| formula | space group | observed | method | result |
|---|---|---|---|---|
| theta-Al₂Cu | - | a = 6.06 Å (C16) | DFT-r2SCAN | lattice constant a 5.992 Å; unit cell dimension c 4.813 Å |
| triclinic C₄MoTaZr₂ | #1 | - | DFT-r2SCAN | lattice constant a 3.216 Å; cell length b 5.566 Å; unit cell dimension c 5.575 Å |